First-principles data

## Tl₄CePu₃O₁₂ [#12]
r²SCAN+U results
electrons per atom (filled shells, O 2p): 4.6
band centre from the valence band top (filled shells, O 2p): -2.35 eV

## Hf₄ZrGa [#12]
r²SCAN results
electrons per atom (filled shells, Hf 5d): 3.0
band centre from the Fermi level (filled shells, Hf 5d): -1.57 eV
electrons per atom (filled shells, Zr 4d): 3.2
band centre from the Fermi level (filled shells, Zr 4d): -1.48 eV
electrons per atom (filled shells, Ga 4s): 1.1
band centre from the Fermi level (filled shells, Ga 4s): -6.83 eV

## La₂Pd₃PtSn₂ [#156]
r²SCAN results
electrons per atom (filled shells, Pt 5d): 9.0
band centre from the Fermi level (filled shells, Pt 5d): -3.38 eV
electrons per atom (filled shells, Sn 5s): 1.4
band centre from the Fermi level (filled shells, Sn 5s): -7.91 eV
electrons per atom (filled shells, Sn 5p): 2.8
band centre from the Fermi level (filled shells, Sn 5p): -2.92 eV

## La₄Ce₃AcN₈ [#166]
r²SCAN results
electrons per atom (filled shells, Ce 4f): 1.0
band centre from the Fermi level (filled shells, Ce 4f): -0.91 eV
electrons per atom (filled shells, Ac 6d): 1.4
band centre from the Fermi level (filled shells, Ac 6d): -2.44 eV
electrons per atom (filled shells, Ac 5f): 0.4
band centre from the Fermi level (filled shells, Ac 5f): -2.40 eV

## zinc oxysulphate [#11]
r²SCAN results
electrons per atom (filled shells, Zn 3d): 9.9
band centre from the valence band top (filled shells, Zn 3d): -4.29 eV
electrons per atom (filled shells, S 3p): 1.2
band centre from the valence band top (filled shells, S 3p): -6.74 eV
electrons per atom (filled shells, O 2p): 5.0
band centre from the valence band top (filled shells, O 2p): -3.42 eV

## Pd₃PtAg [#12]
r²SCAN results
electrons per atom (filled shells, Pd 4d): 9.3
band centre from the Fermi level (filled shells, Pd 4d): -2.38 eV
electrons per atom (filled shells, Pt 5d): 9.0
band centre from the Fermi level (filled shells, Pt 5d): -2.97 eV
electrons per atom (filled shells, Ag 4d): 9.8
band centre from the Fermi level (filled shells, Ag 4d): -4.19 eV

## Cs₃La₂NpSe₆ [#12]
r²SCAN+rVV10 results
electrons per atom (filled shells, Np 5f): 4.2
band centre from the valence band top (filled shells, Np 5f): -0.29 eV
electrons per atom (filled shells, Se 4p): 4.8
band centre from the valence band top (filled shells, Se 4p): -2.30 eV

## PdPtBi [C2/m]
r²SCAN results
electrons per atom (filled shells, Pd 4d): 9.3
band centre from the Fermi level (filled shells, Pd 4d): -2.75 eV
electrons per atom (filled shells, Pt 5d): 9.1
band centre from the Fermi level (filled shells, Pt 5d): -3.05 eV
electrons per atom (filled shells, Bi 6s): 1.8
band centre from the Fermi level (filled shells, Bi 6s): -11.12 eV

## C₈H₁₀N₄O₄ [#2]
r²SCAN+rVV10 results
electrons per atom (filled shells, C 2p): 2.5
band centre from the valence band top (filled shells, C 2p): -5.14 eV
electrons per atom (filled shells, H 1s): 0.6
band centre from the valence band top (filled shells, H 1s): -5.80 eV
electrons per atom (filled shells, O 2p): 4.7
band centre from the valence band top (filled shells, O 2p): -3.32 eV

## Pb₃Si₂B₆O₁₆ [#2]
r²SCAN results
electrons per atom (filled shells, B 2p): 1.1
band centre from the valence band top (filled shells, B 2p): -5.73 eV
electrons per atom (filled shells, O 2p): 5.0
band centre from the valence band top (filled shells, O 2p): -3.35 eV

## C₂H₂K₂N₈O₅ [#52]
r²SCAN+rVV10 results
electrons per atom (filled shells, K 3p): 6.0
band centre from the valence band top (filled shells, K 3p): -11.82 eV
electrons per atom (filled shells, C 2p): 1.9
band centre from the valence band top (filled shells, C 2p): -7.01 eV
electrons per atom (filled shells, O 2p): 4.6
band centre from the valence band top (filled shells, O 2p): -3.69 eV

## CuAuSb₄ [#14]
r²SCAN results
electrons per atom (filled shells, Cu 3d): 9.7
band centre from the Fermi level (filled shells, Cu 3d): -3.67 eV
electrons per atom (filled shells, Au 5d): 9.5
band centre from the Fermi level (filled shells, Au 5d): -5.44 eV
electrons per atom (filled shells, Sb 5s): 1.8
band centre from the Fermi level (filled shells, Sb 5s): -9.25 eV

## SmCrTeO₆ [#163]
r²SCAN+U results
electrons per atom (filled shells, Te 5p): 1.2
band centre from the valence band top (filled shells, Te 5p): -6.09 eV
electrons per atom (filled shells, O 2p): 5.0
band centre from the valence band top (filled shells, O 2p): -3.19 eV

## Sm₃Au₃Sb₄ [#220]
r²SCAN+rVV10 results
electrons per atom (filled shells, Sb 5p): 3.7
band centre from the valence band top (filled shells, Sb 5p): -2.57 eV

## Fe₃Co₈Ga₅ [#166]
r²SCAN results
electrons per atom (filled shells, Fe 3d): 6.6
band centre from the Fermi level (filled shells, Fe 3d): -3.24 eV
electrons per atom (filled shells, Co 3d): 7.9
band centre from the Fermi level (filled shells, Co 3d): -2.04 eV
electrons per atom (filled shells, Ga 4s): 1.2
band centre from the Fermi level (filled shells, Ga 4s): -7.73 eV

## YSc2In [Immm]
r²SCAN results
electrons per atom (filled shells, In 5p): 2.6
band centre from the Fermi level (filled shells, In 5p): -2.02 eV